## monoclinic Mo6 O24 Rb8 Th1 (space group C2/c)
DFT-r2SCAN results
distance between the nearest molybdenum and oxygen atoms: 1.74 angstrom
distance between the nearest thorium and oxygen atoms: 2.32 angstrom
distance between the nearest rubidium and oxygen atoms: 2.75 angstrom

## tetragonal Ca1 Ga2 Pt2 (space group P4/nmm)
DFT-r2SCAN results
distance between the nearest platinum and gallium atoms: 2.49 angstrom
distance between the nearest calcium and platinum atoms: 3.18 angstrom

## Sr3Fe2ScO9 (space group P-3m1)
r2SCAN+U results
distance between the nearest iron and oxygen atoms: 1.86 angstrom
distance between the nearest scandium and oxygen atoms: 2.05 angstrom
distance between the nearest strontium and oxygen atoms: 2.72 angstrom

## trigonal Cl6 Cs1 Np1 Sr1 (space group P-31c)
r2SCAN+U results
distance between the nearest neptunium and chlorine atoms: 2.77 angstrom
distance between the nearest strontium and chlorine atoms: 2.89 angstrom
distance between the nearest cesium and chlorine atoms: 3.52 angstrom

## orthorhombic Mo1 Pt2 (space group Cmcm)
DFT-r2SCAN results
shortest Pt–Pt bond length: 2.71 angstrom
distance between the nearest molybdenum and platinum atoms: 2.74 angstrom

## monoclinic F6 K5 Na1 (space group C2/m)
DFT-r2SCAN results
distance between the nearest sodium and fluorine atoms: 2.44 angstrom
distance between the nearest potassium and fluorine atoms: 2.59 angstrom

## tetragonal Ga2 Mo1 Zn1 (space group I4/mmm)
DFT-r2SCAN results
shortest Ga–Ga bond length: 2.64 angstrom
distance between the nearest molybdenum and zinc atoms: 2.64 angstrom

## hexagonal Cu3 Ga2 Sr1 (space group P6/mmm)
DFT-r2SCAN results
distance between the nearest copper and gallium atoms: 2.53 angstrom
distance between the nearest strontium and gallium atoms: 3.14 angstrom

## TiFeNiAl (space group F-43m)
DFT-r2SCAN results
distance between the nearest iron and aluminum atoms: 2.53 angstrom
distance between the nearest titanium and iron atoms: 2.53 angstrom
distance between the nearest titanium and nickel atoms: 2.53 angstrom

## tetragonal Cu2 Pd1 Si1 Te4 (space group I-42m)
r2SCAN+rVV10 results
distance between the nearest copper and tellurium atoms: 2.54 angstrom
distance between the nearest silicon and tellurium atoms: 2.54 angstrom
distance between the nearest palladium and tellurium atoms: 2.62 angstrom

## tetragonal Al5 Co4 Ir1 (space group P4/mmm)
DFT-r2SCAN results
distance between the nearest cobalt and aluminum atoms: 2.46 angstrom
distance between the nearest iridium and aluminum atoms: 2.57 angstrom

## orthorhombic Ca5 Mg1 Pd6 (space group Immm)
DFT-r2SCAN results
distance between the nearest magnesium and palladium atoms: 2.82 angstrom
distance between the nearest calcium and palladium atoms: 2.92 angstrom

## orthorhombic Sb2 Te1 Y3 (space group Immm)
r2SCAN+rVV10 results
distance between the nearest yttrium and antimony atoms: 3.05 angstrom
distance between the nearest yttrium and tellurium atoms: 3.08 angstrom

## tetragonal Al1 In1 Ir2 (space group P4/mmm)
DFT-r2SCAN results
distance between the nearest iridium and aluminum atoms: 2.59 angstrom
distance between the nearest iridium and indium atoms: 2.83 angstrom

## SrSnSe3 (space group Pnma)
r2SCAN+rVV10 results
distance between the nearest tin and selenium atoms: 2.60 angstrom
distance between the nearest strontium and selenium atoms: 3.19 angstrom

## C13H16N2O4 (space group P21)
r2SCAN+rVV10 results
distance between the nearest hydrogen and oxygen atoms: 0.98 angstrom
distance between the nearest carbon and hydrogen atoms: 1.08 angstrom
distance between the nearest carbon and oxygen atoms: 1.24 angstrom
distance between the nearest carbon and nitrogen atoms: 1.33 angstrom
shortest C–C bond length: 1.34 angstrom

## monoclinic Hf2 Ni2 P3 (space group C2/m)
DFT-r2SCAN results
distance between the nearest nickel and phosphorus atoms: 2.19 angstrom
distance between the nearest hafnium and phosphorus atoms: 2.60 angstrom

## V3Cr8Al (space group P3m1)
DFT-r2SCAN results
shortest Cr–Cr bond length: 2.29 angstrom
distance between the nearest vanadium and chromium atoms: 2.73 angstrom
distance between the nearest chromium and aluminum atoms: 2.76 angstrom

## LaPdGa5 (space group P4/mmm)
DFT-r2SCAN results
distance between the nearest palladium and gallium atoms: 2.60 angstrom
shortest Ga–Ga bond length: 2.70 angstrom
distance between the nearest lanthanum and gallium atoms: 3.11 angstrom

## triclinic Cr1 N3 Ra2 (space group P-1)
DFT-r2SCAN results
distance between the nearest chromium and nitrogen atoms: 1.71 angstrom
distance between the nearest radium and nitrogen atoms: 2.85 angstrom

## tetragonal Ag1 Au4 Mg3 (space group P4/mmm)
DFT-r2SCAN results
distance between the nearest magnesium and gold atoms: 2.80 angstrom
distance between the nearest silver and gold atoms: 2.86 angstrom

## Ba2NiPdN (space group P4/mmm)
DFT-r2SCAN results
distance between the nearest nickel and nitrogen atoms: 1.76 angstrom
distance between the nearest barium and nitrogen atoms: 2.85 angstrom
distance between the nearest barium and palladium atoms: 3.35 angstrom

## triclinic C24H22Br6N4O2Pt (space group P-1)
r2SCAN+rVV10 results
distance between the nearest hydrogen and oxygen atoms: 0.97 angstrom
distance between the nearest nitrogen and hydrogen atoms: 1.04 angstrom
distance between the nearest hydrogen and carbon atoms: 1.08 angstrom
distance between the nearest nitrogen and carbon atoms: 1.32 angstrom
shortest C–C bond length: 1.36 angstrom
distance between the nearest platinum and bromine atoms: 2.49 angstrom

## La3Rh2Zn2Si4 (space group Immm)
DFT-r2SCAN results
distance between the nearest rhodium and silicon atoms: 2.41 angstrom
distance between the nearest zinc and silicon atoms: 2.57 angstrom
distance between the nearest lanthanum and silicon atoms: 3.19 angstrom
distance between the nearest lanthanum and rhodium atoms: 3.21 angstrom

## orthorhombic As2 Ni5 Y1 (space group Immm)
DFT-r2SCAN results
distance between the nearest nickel and arsenic atoms: 2.26 angstrom
distance between the nearest yttrium and arsenic atoms: 2.93 angstrom

## cubic Cl6 Co1 Cs2 Hg1 (space group Fm-3m)
r2SCAN+U+rVV10 results
distance between the nearest cobalt and chlorine atoms: 2.46 angstrom
distance between the nearest mercury and chlorine atoms: 2.66 angstrom
distance between the nearest cesium and chlorine atoms: 3.62 angstrom

## monoclinic Gd1 Li1 Se3 Sr1 (space group C2/m)
r2SCAN+rVV10 results
distance between the nearest lithium and selenium atoms: 2.60 angstrom
distance between the nearest gadolinium and selenium atoms: 2.85 angstrom
distance between the nearest strontium and selenium atoms: 3.09 angstrom

## ZrTaIr2 (space group Amm2)
DFT-r2SCAN results
distance between the nearest zirconium and iridium atoms: 2.66 angstrom
distance between the nearest tantalum and iridium atoms: 2.71 angstrom

## orthorhombic Dy1 Pd2 Si1 (space group Pnma)
DFT-r2SCAN results
distance between the nearest palladium and silicon atoms: 2.47 angstrom
distance between the nearest dysprosium and palladium atoms: 2.96 angstrom

## orthorhombic Ce1 Mn1 Na2 S4 (space group Imma)
DFT-r2SCAN results
distance between the nearest manganese and sulfur atoms: 2.63 angstrom
distance between the nearest cerium and sulfur atoms: 2.70 angstrom
distance between the nearest sodium and sulfur atoms: 2.84 angstrom

## tetragonal Sn1 Zn11 (space group I4_1/amd)
DFT-r2SCAN results
shortest Zn–Zn bond length: 2.56 angstrom
distance between the nearest zinc and tin atoms: 3.25 angstrom

## orthorhombic Ca1 Ga3 Zn2 (space group Immm)
DFT-r2SCAN results
shortest Ga–Ga bond length: 2.43 angstrom
shortest Zn–Zn bond length: 2.45 angstrom
distance between the nearest zinc and gallium atoms: 2.54 angstrom
distance between the nearest calcium and gallium atoms: 3.08 angstrom